Computed values

ZrN (zirconium nitride) in Fm-3m, no. 225, Sn$_\text{N}$; r2SCAN meta-GGA (remark: not checked against measurements); dissolution energy of Sn with bulk Sn and N$_{2}$ as reference states 10.19 eV
gas-phase dissociative ionization e⁻ + CH2NHMe → NHMe + CH2⁺ + 2 e⁻, parent molecule: methylaminomethyl radical; B2GP-PLYP-D3(BJ)//ωB97X-D3(BJ) (remark: not checked against measurements); minimum energy thermochemically required for the reaction at 0 K 14.45 eV
gaseous (CH3)3CNH2, 10 Pa mixed with 100 Pa of N$_{2}$; unimolecular rate theory on PBE0-D3(BJ) (remark: the same calculation in ωB97M-V missed its lab check on main-group rates); log10(k$_{max}$ / s⁻¹) for total one-step unimolecular decomposition at 100 °C, with k$_{max}$ an upper bound -25.5; log10(k$_{max}$ / s⁻¹) for total one-step unimolecular decomposition at 200 °C, with k$_{max}$ an upper bound -16.1; log10(k$_{max}$ / s⁻¹) for total one-step unimolecular decomposition at 300 °C, with k$_{max}$ an upper bound -9.9; log10(k$_{max}$ / s⁻¹) for total one-step unimolecular decomposition at 400 °C, with k$_{max}$ an upper bound -5.6; temperature where the upper bound to the summed rate of one-step unimolecular decomposition pathways equals 0.01 s⁻¹ 510 °C
α-aluminum oxide, Ir$_\text{i}$, spin state with total moment 0 μB for defect charge +1 and 1 μB for defect charge 0; DD-r2SCAN + one-dimensional multiphonon theory with HSE06 coupling (remark: one charge is never the lowest (negative U); from an extrapolated curve; depends on where the coupling is taken; such values missed their lab check badly, and real capture can be far faster); electron capture cross-section σ$_{n}$ at 300 K via direct multiphonon emission, defect charge q = +1 before capture 3.1e-16 cm²
low quartz (silica), Hf$_\text{Si}$; DD-RSH-CAM (remark: the carriers may be the host's own); lowest charge state that is stable -2 e
V_O–F complex near the a-SiO$_{2}$/a-InGaZnO$_{4}$ interface, model 2, 2.3 Å into the a-InGaZnO$_{4}$ from interface 1; r2SCAN meta-GGA (remark: one site in one model; the defect moves or rebonds away from this site; an unsure charge correction; a lower structure may be missing; not checked against measurements); binding energy E$_{b}$ referenced to an isolated F atom, positive for a bound state, for the Fermi level at the valence band maximum of amorphous InGaZnO$_{4}$ 2.63 eV; binding energy with respect to atomic F (positive = exothermic binding) at E$_{F}$ = E$_{V}$ + E$_{g}$/2 of amorphous InGaZnO$_{4}$ 3.38 eV; F binding energy with E$_{F}$ at the conduction band edge of a-InGaZnO$_{4}$ (free-atom reference, positive = bound) 4.14 eV
a-SiCN:H (39 at.% H, Si$_{36}$N$_{22}$C$_{28}$H$_{54}$), reaction Si-H + H2O → Si-OH + H2 of one molecule with one Si-H bond, single site chosen for low TS energy, bond length: 1.5 Å, attacked Si coordination: 1 H + 1 N + 2 C, leaving H coordination: 1 Si; PBE0-D3(BJ) on r2SCAN+rVV10 geometries (remark: the same calculation in r2SCAN+rVV10 missed its lab check on reaction energies; the glass is a bond-switching model); net reaction energy (zero at infinitely separated molecule and glass, byproduct evolved as free gas, exothermic negative) -0.99 eV
β-Si$_{3}$N$_{4}$(0001) slab carrying 6.0 OH and 6.0 NH surface groups per nm², reaction O-[C4H12NSi]* + HfCl4 → O-HfCl3* + [C4H12NSi]Cl at a full inhibitor layer of bis(dimethylamino)dimethylsilane (bound by SiMe2(NMe2)2 + H* → SiC4H12N* + C2H7N; 2.0 per nm²), less one molecule per cell,, supercell area of 1.50 nm²; r2SCAN+rVV10 (remark: the slab has a lower form); q$_{B}$(reacting O, TS) from Bader charge analysis -1.54 e; q$_{B}$(reacting Si, TS) from Bader charge analysis 2.85 e; q$_{B}$(reacting Hf, TS) from Bader charge analysis 2.55 e; q$_{B}$(reacting Cl, TS) from Bader charge analysis -0.64 e
substitutional Rh on the Mo site in freestanding 2H-MoS$_{2}$ monolayer; r2SCAN+rVV10 (remark: such values missed their lab check); E(2+/+) - E$_{VBM}$ -0.36 eV; E$_{CBM}$ - E(2+/+) 2.13 eV; position of the +2/+1 defect transition level relative to E$_{vac}$ -6.52 eV; E(+/0) - E$_{VBM}$ 0.53 eV; E$_{CBM}$ - E(+/0) 1.24 eV; position of the +1/0 defect transition level relative to E$_{vac}$ -5.63 eV
a-Al$_{2}$O$_{3}$ on a-InGaZn$_{4}$O$_{7}$, O atom (bonded to 3 Al at 1.73 to 2.01 Å; 1.4 Å from the defect's centre; 2.3 Å into the amorphous Al2O3 from the interface) at an O vacancy with added 2 H (charge +2; 1.4 Å into the amorphous Al2O3 from the interface) in a stack; HSE06 ΔSCF (remark: atoms' shifts narrowly missed their lab check; one small model of the interface; includes a wider rearrangement of the stack; includes this model's interface dipole); O 1s BE shift (reference: mean peak position inside the amorphous InGaZn$_{4}$O$_{7}$, defect absent) 1.10 eV
hexagonal lanthana in P-3m1, no. 164, Cu$_\text{La}$, lowest-energy configuration for each charge state; HSE06 hybrid DFT (remark: not checked against measurements); minimum principal component of the elastic dipole tensor, charge state -2, Fermi level at the valence band maximum (positive for expansion) 4.8 eV; intermediate principal value of the force dipole tensor (elastic dipole, positive for dilation of the crystal) in the -2 charge state, E$_{F}$ at the valence band top 6.5 eV; elastic dipole tensor, max. principal value (q = -2, E$_{F}$ at VBM, > 0 for expansion) 7.0 eV
stack of α-In2Se3 (fourfold side up), α-In2Se3 (fourfold side down) and α-In2Se3 (fourfold side down) (bottom to top) in AcBbA BcCaB CaAbC stacking, stacking order: bottom → top, anions: uppercase; rev-vdW-DF2 (remark: not checked against measurements; rough, as the gap is nearly or fully closed); interlayer binding energy per interface 16.76 meV/Å²; electrostatic potential step Δφ across the slab (vacuum above minus below) -625.0 mV; vertical 2D polarization (up is positive) -5.534 pC/m
gas-phase reaction ScCl2(NH2) → ScCl2 + NH2; a collision-limit estimate on PBE0-D3(BJ) (remark: not checked against measurements); log10 of an upper bound on the high-pressure rate constant in s⁻¹ at 200 °C -27.7; log10 of an upper bound on the high-pressure rate constant in s⁻¹ at 300 °C -19.7; log10 of an upper bound on the high-pressure rate constant in s⁻¹ at 400 °C -14.2
gaseous V(NMe2)2, name: bis(dimethylamido)vanadium; ωB97M-V//ωB97X-D3(BJ); V 3d contribution to the hole orbital after ionisation without geometry relaxation 64 %; V 4s contribution to the hole orbital after ionisation without geometry relaxation 30 %; r.m.s. radius of the orbital that loses an electron on vertical ionisation 1.4 Å
amorphous oxide with a metal composition of In:Ga:Zn = 1:2:1, Ga atom (bonded to 4 O; 3.91 Å from the defect) at interstitial H (charge -1; as H on metal; nearest metals Zn at 1.6 Å, Ga at 1.8 Å, In at 3.1 Å, Ga at 3.2 Å and Ga at 3.2 Å); LAK on r2SCAN geometries (remark: such values missed their lab check; a learned potential made the glass; usually not the lowest form at this charge); ⁷¹Ga C_Q 15.8 MHz
amorphous oxide with a metal composition of In:Ga:Zn = 1:1:4, Ga atom (bonded to 4 O at 1.82 to 1.88 Å) (the higher in coupling of 2 such), quenched sample no. 4, free of defects; LAK on r2SCAN geometries (remark: such values missed their lab check; a learned potential made the glass); ⁷¹Ga C_Q 13.2 MHz
wurtzite Al$_{0.67}$Sc$_{0.33}$N alloyed with La at 16.7% of the cation sites, (0001) film, -1% biaxial strain, one Al$_{24}$Sc$_{16}$La$_{8}$N$_{48}$ SQS; r2SCAN+rVV10; N effective coordination number 3.4; mean bond length at N sites 1.984 Å
the aqueous cleavage of the Zn-O bond of Zn(OH)(H2O)2-OIn(OH)2(H2O) (a cluster model of an oxide of In, Ga, Zn or Sn, such as IGZO or ITO) by F⁻, 3 further explicit waters, etchant at 1 mol/L, a path on which the metal first binds the new group; ωB97M-V/SMD//B3LYP-D4 (remark: this method missed its lab check; the metal has fewer neighbors than in many solids, so may react far more easily than its film; the metal may hold too few waters; ωB97M-V's barriers on metals are below measured ones; forms with a further bridge, which can be much lower, were left out); overall free-energy barrier ΔG‡ (25 °C, largest climb from the reactants or any earlier minimum) 34.6 kJ/mol; log10 of the pseudo-first-order Eyring rate constant per bond in s⁻¹ at 25 °C and 1 mol/L etchant 6.7
wurtzite GaN alloyed with Sc at 41.7% of the cation sites, (0001) film, -1% biaxial strain, one Ga$_{28}$Sc$_{20}$N$_{48}$ SQS; r2SCAN+rVV10; theoretical density 4.929 g/cc; effective polar phonon frequency for E ⊥ c 546 cm^-1; effective polar phonon frequency along c 477 cm^-1
InP (indium phosphide) in F-43m, no. 216, ordered alloy with Ga substituting for 1 of 4 In atoms, charge-neutral In$_{3}$GaP$_{4}$ cell with P-43m symmetry, sheared on the (111) plane in the [11-2] direction, remaining stresses relaxed to zero; r2SCAN meta-GGA; τ$_{true}$(γ = 42%) 5.22 GPa; τ$_{true}$(γ = 45.5%) 5.02 GPa
gas-phase dissociative electron attachment e⁻ + Si(NHtBu)2 → Si(NHtBu)⁻ + NHtBu; B2GP-PLYP-D3(BJ)//ωB97X-D3(BJ) (remark: not checked against measurements; a ground state's spin is unsure); minimum energy thermochemically required for the reaction at 0 K 3.95 eV
perovskite (SrTiO$_{3}$)_4 containing 1 substitutional Hf at Ti positions, pseudomorphic (001) film on LaNiO$_{3}$, P4 phase, pseudocubic frame with a ≤ b; DFT (PBEsol) (remark: not checked against measurements; for one orientation of the dopants); unit-cell edge length a 3.796 Å; cell length b 3.796 Å; unit cell parameter c 4.097 Å; unit-cell volume per formula unit (V/Z) 59.02 Å³; ⟨B–X–B⟩ angle (B = octahedral cation, X = bridging anion) 164.8 deg
the gas-phase dissociative electron attachment e⁻ + HCHO → HCO⁻ + H; B2GP-PLYP-D3(BJ)//ωB97X-D3(BJ) (remark: not checked against measurements); minimum energy thermochemically required for the reaction at 0 K 3.42 eV
Ba-doped polar orthorhombic ZrO$_{2}$ (Pca2₁) with Ba on 6.25% of cation sites and charge-compensating vacancies on 3.12% of O sites, (111) thin film under 0% epitaxial strain, equal biaxial, one Zr$_{30}$Ba$_{2}$O$_{62}$ SQS supercell, single-domain, Cartesian 1 along the longest lattice vector of the polar cell, 3 along +P with fluorite as the zero of polarization; DFT (PBEsol) (remark: not checked against measurements); clamped-film piezoelectric coefficient d$_{33}$,f along the film normal -5.37 pm/V
gas-phase dissociative electron attachment e⁻ + TeH(NHMe) → Te(NHMe) + H⁻; ωB97M-V//ωB97X-D3(BJ) (remark: not checked against measurements); minimum energy thermochemically required for the reaction at 0 K 1.78 eV
Ni$_{2}$Si (dinickel silicide) in Pnma, no. 62, Si$_\text{i}$; r2SCAN meta-GGA (remark: this method missed its lab check on diffusion in compounds; its lowest form is Si on Ni's site plus Ni interstitial); E$_{m}$ along c 0.97 eV; E$_{a}$ of diffusion along [001], formation energy included, stoichiometric material at 300 °C 5.25 eV; E$_{sp}$ − E$_{unrec}$ (∥ c), saddle point minus unreconstructed defect 0.43 eV
thermal ALD of Ru on Ru(0001) from Ru(dmbd)(CO)3, then N2H4, doses: 10 Pa for 2 s then 100 Pa for 10 s, with 5 s purges, dmbd: 2,3-dimethylbutadiene; a mean-field microkinetic model on RPBE//rev-vdW-DF2 (worse than guessing on published processes) (remark: this model missed its lab check; the model has no sink for the precursor's carbon, so any that stays limits growth; self-limited growth); net Ru growth per cycle at 400 °C 1.0 atoms/nm²
amorphous oxide with a metal composition of In:Ga:Zn = 2:1:3, O atom (bonded to 1 In and 3 Zn at 1.99 to 2.17 Å), quenched sample no. 2, free of defects; r2SCAN meta-GGA (remark: such values missed their lab check; a learned potential made the glass); ¹⁷O quadrupolar coupling constant C_Q 3.16 MHz; quadrupole asymmetry parameter η 0.46
gas-phase dissociative electron attachment e⁻ + GaMe2(iBu) → GaMe2 + iBu⁻; PBE0-D3(BJ)//ωB97X-D3(BJ) (remark: not checked against measurements); minimum energy thermochemically required for the reaction at 0 K 3.04 eV
CrCl$_{2}$⁻ + Cl dissociation channel of electron attachment to an isolated CrCl$_{3}$ molecule; B2GP-PLYP-D3(BJ)//ωB97X-D3(BJ) (remark: not checked against measurements); minimum energy thermochemically required for the reaction at 0 K 0.27 eV
m-hafnia, Fe$_\text{Hf}$, spin state with total moment 5 μB for defect charge +1 and 4 μB for defect charge 0; r2SCAN meta-GGA (remark: the spin is unsure; one charge would lose its carrier to a band; such values missed their lab check); effective phonon energy ħΩ in charge state +1, along the +1/0 configuration coordinate 20 meV; relaxation energy in charge state 0, from the equilibrium geometry of charge state +1 0.93 eV; Huang–Rhys S of the final charge state 0 after a vertical transition at the geometry of charge state +1 25; effective phonon energy ħΩ in charge state 0, along the +1/0 configuration coordinate 29 meV; PL FWHM (0 K, electron capture, initial charge +1) 0.52 eV
SnI$_{2}$⁻ + Cl dissociation channel of electron attachment to an isolated SnClI$_{2}$ molecule; CCSD(T)//ωB97X-D3(BJ) (remark: not checked against measurements); minimum energy thermochemically required for the reaction at 0 K 0.14 eV